[r2SCAN+D3(BJ)] Bi2S2Se (space group R-3m): computed bandgap energy = 1.08 eV